At the DFT-PBE level, GaPb4 in I4/mmm shows a volumetric mass density of 10.14 g/cm^3, an average nearest-neighbor distance of 3.366 Å, a lattice constant a of 3.539 Å, a lattice parameter c of 23.50 Å and a mean distance between the gallium site and the 8 closest atoms of 3.250 Å.